Computed values

At the PBEsol level, Ga2GdLaNi4 in P-6m2, hexagonal (P = 12 GPa) shows a density of states within about 0.2 eV of the Fermi level of 0.535 states/eV per atom, a spin polarisation near the Fermi level of -0.08 % and a largest spin moment on one atom of 6.931 μB.